Calculated properties

- Sn₂CO₂, atomically thin sheet, isotropic in-plane strain of +3%: HSE06@PBE ionization potential 7.87 eV